[r²SCAN with half a core hole] amorphous In-Ga-Zn oxide (In:Ga:Zn = 1:4:1), O atom (neighbours Ga at 1.91 Å (which has 5 O), In at 2.06 Å (5 O), In at 2.16 Å (6 O)), defect-free, quenched sample 3, 1 eV broadening, energy scale calibrated to ZnO's measured peak (remark: such values missed their lab check; a learned potential made the glass): onset of the O K-edge absorption (where the cross-section reaches 0.25 Mb) = 531.55 eV, centroid of the O K-edge absorption (over 528 to 548 eV) = 538.74 eV, peak energy of the O K-edge absorption (1st of 2 peaks) = 534.1 eV, peak energy of the O K-edge absorption (2nd of 2 peaks) = 538.7 eV
[r²SCAN with a full core hole] amorphous In-Ga-Zn oxide (In:Ga:Zn = 2:1:1), O atom (of a hydroxyl; neighbours Zn at 2.08 Å (which has 4 O), In at 2.17 Å (6 O), Zn at 2.21 Å (6 O); H at 0.972 Å; 0.97 Å from the defect) at interstitial H (charge +1; as a hydroxyl; nearest metals Zn at 2.5 Å, In at 2.6 Å, Zn at 2.7 Å, Ga at 2.9 Å and Zn at 2.9 Å), 1 eV broadening, energy scale calibrated to ZnO's measured peak (remark: such values missed their lab check; a learned potential made the glass; includes a lasting rearrangement of the glass): onset of the O K-edge absorption (where the cross-section reaches 0.25 Mb) = 533.64 eV, centroid of the O K-edge absorption (over 528 to 548 eV) = 538.97 eV, peak energy of the O K-edge absorption (the only peak) = 536.3 eV